amorphous-phase InGaZnO4, In atom (neighbours O at 2.08, 2.08, 2.09, 2.12 and 2.28 Å; nearest metal Ga at 3.00 Å; 2.53 Å from the defect) at an O vacancy holding two H (charge +1; as two H on metals; the missing O was bonded to 3 In and 1 Zn; nearest metals Zn at 1.7 Å, In at 2.3 Å, In at 2.3 Å, In at 2.5 Å and Zn at 3.0 Å) / LAK on r2SCAN geometries (remark: a learned potential made the glass; the structure isn't a minimum in HSE06; the isotropic part lacks core polarization; this form is never the stable one in HSE06) / isotropic hyperfine parameter a for In-115 -27.7 MHz / ¹¹⁵In hyperfine coupling tensor principal component (smallest in magnitude) -24.2 MHz / principal hyperfine parameter Aii of ¹¹⁵In (second largest in magnitude) -29.0 MHz / ¹¹⁵In HFCC (largest-magnitude principal component) -29.8 MHz